| formula | symmetry | system | expt. | method | remark | result |
|---|---|---|---|---|---|---|
| clean Cu(100) | - | ordered monolayer of the alkyne C6H10 (R-C≡CH → RCC* + ½ H2, R = butyl), 3.94 molecules per nm², 1 per cell | - | BEEF-vdW on rev-vdW-DF2 geometries | not checked against measurements | ΔE_rxn per molecule (vs uncoated surface + gas, negative if favourable) -0.71 eV; WF of the uncoated surface 4.77 eV |
| a-SiO₂ with an OH site density of 4.1 sites/nm² | - | (diethylamino)trimethylsilane adsorbed, 1.45 nm² cell, gas at 10 Pa | - | transition-state theory on rev-vdW-DF2//r2SCAN+rVV10 | not checked against measurements; one patch of a glass that a learned potential made; the slab has a lower form | log₁₀ of the equilibrium fractional surface coverage of the undissociated molecule at 250 °C, reactions excluded -5.8 |
| niobium disilicide | P6₄22 | (101̄1) facet, outer planes as cut: Si/Si/Si/NbSi at depths of 0.0/0.1/0.7/1.2 Å | NbSi2 (P6222): work function 4.2 eV | optB88-vdW//rev-vdW-DF2 | not checked against measurements | WF 5.11 eV |
| rutile SnO2 | P42/mnm | Ga on Sn's site, charge +1, spin 1, about C2v symmetry | - | DD-PBE0 on HSE06 geometries | - | integrated spin density summed over all Ga sites -0.01 electrons; integrated spin density summed over all O sites 2.04 electrons; integrated spin density summed over all Sn sites -0.03 electrons |
| polar orthorhombic (Pca21) Hf0.5Zr0.5O2 with Ba on 3.12% of the cation sites and compensating vacancies on 1.56% of the O sites | - | (111) film at 0% biaxial strain, one quasi-random Zr16Hf15BaO63 cell, single domain, axis 1 the long one and 3 along the polarization as counted from fluorite | - | r2SCAN | not checked against measurements | elastic modulus C44 88 GPa; elastic modulus C55 81 GPa; elastic modulus C66 115 GPa |
| zinc blende gallium phosphide | - | Gaᵢ, charge +2, spin 1/2, about Td symmetry, nucleus: Ga with 4 P at 2.33 to 2.47 Å and 1 Ga at 2.87 Å, 2.87 Å from the atom with the most spin, mean of 6 alike | - | DD-PBE0 on HSE06 geometries | the isotropic part lacks core polarization | ⁶⁹Ga isotropic hyperfine coupling 126 MHz; b(⁶⁹Ga) (axial hf term, A∥ = a + 2b) 3.40 MHz |
| diamond cubic silicon | Fd3̄m | (B_Si + Niᵢ) complex, net spin 1 μB at charge 0 and 0 μB at charge -1 | - | HISS | this method missed its lab check | (0/1−) level relative to the valence band maximum 0.93 eV; (0/1−) level's depth below the conduction band minimum 0.49 eV |
| a free-standing (001) film of 6 cation layers cut from tetragonal (P42/nmc) ZrO2 | - | indexed on a 3.6 × 3.6 × 5.2 Å cell, in-plane lattice relaxed, with areas as cut, bare | - | r2SCAN+rVV10 | not checked against measurements; the film left that phase as it relaxed, and what it became depends on the search | lower principal in-plane strain from the bulk's lattice (positive if tensile) -5.97 %; higher principal in-plane strain from the bulk's lattice (positive if tensile) 6.95 %; energy gained by relaxing the in-plane lattice 104.3 meV per cation |
| gaseous SnBrI2 | - | name: bromodiiodotin | - | CCSD(T)//ωB97X-D3(BJ) | not checked against measurements | vertical ionization energy 8.38 eV; adiabatic ionization potential 7.81 eV; adiabatic EA 3.96 eV |
| NH₃ adsorbed on single-layer WSe₂ without a substrate | - | coverage 0.66 per nm², intact | - | r2SCAN+rVV10 | not checked against measurements | adsorption energy, defined as E(adsorbate/surface) − E(surface) − E(free adsorbate) -0.16 eV |
| gaseous SnH3(NHtBu) | - | name: (tert-butylamido)trihydridotin | - | ωB97M-V//ωB97X-D3(BJ) | - | N 2p component of the MO emptied upon vertical ionization 75 %; C 2p component of the MO emptied upon vertical ionization 10 %; H 1s component of the MO emptied upon vertical ionization 8 %; rms radius of the orbital vacated by ionization without geometry relaxation 1.6 Å |
| α-AlF3(01-12) at its sixfold site | - | ligand transfer F* + TiCl4 → Cl* + TiFCl3, which hands Cl to a top Al atom (originally bonded to 6 F), 1.92 nm² cell | - | r2SCAN+rVV10 | - | zero-point correction to the activation barrier from the adsorbed state -0.03 eV; ZPE correction to the transition-state energy (vs. separated reactants) 0.02 eV; ZPE contribution to the adsorption energy of the unreacted adsorbed state 0.05 eV; difference in zero-point vibrational energy between the separated products and the separated reactants -0.01 eV |
| interstitial C at the asymmetric 104° grain boundary (2 -3 5)/(-1 0 -1) in MnP-type NiSi | - | site ranked 76 of 147 from the most stable by a learned potential, 0.79 solute atoms per nm² | - | PBEsol | not checked against measurements; may depend on the cell's size | energy of segregation from the most favourable site in bulk NiSi (negative if exothermic) -0.15 eV |
| Al-doped, O-deficient tetragonal HfO₂ (P42/nmc) with Al on 6.25% of cation sites and compensating vacancies on 1.56% of O sites | - | clamped to the polar phase's (111) plane at -1% biaxial strain, in its own lowest orientation, one quasi-random Hf30Al2O63 cell | - | PBEsol | the same calculation in r2SCAN+rVV10 missed its lab check; the tetragonal cell is distorted, and is tetragonal only on average | average clamped static dielectric constant 27.9; clamped static out-of-plane κ for a fourfold axis about 55° to the film normal 29.4; lowest principal low-frequency permittivity at constant strain, electronic plus ionic 20.6; intermediate principal static dielectric constant (strain-clamped) 27.9; largest principal static ε_r at constant strain 35.1 |
| wurtzite-structure Ga₀.₇₅Sc₀.₂₅N with 8.33% of its cation sites occupied by Gd | - | stress-free, one quasi-random Ga32Sc12Gd4N48 cell, uniform polarization reversal through the layered hexagonal structure | - | LDA | - | P_sp (half the switching charge along c) 115.1 μC cm⁻² |
| gas-phase dissociation HtBu-amd⁺ → (CH3)3CNHC(CH2)NC(CH3)3⁺ (rearranged) + H | - | parent molecule: N,N'-di-tert-butylacetamidine | - | ωB97M-V//ωB97X-D3(BJ) | not checked against measurements | dissociation energy D_0 2.47 eV |